{"formula": "amorphous InGaZnO4 (cooled at 270 K/ps)", "case": "Ga atom (bonded to 4 O at 1.79 to 1.90 Å), defect-free, quenched sample 8", "xc": "r2SCAN with semicore states", "remark": "such values missed their lab check; a learned potential made the glass; the sign means little, as η is near 1", "quadrupole coupling C_Q of ⁷¹Ga [MHz]": 16.2}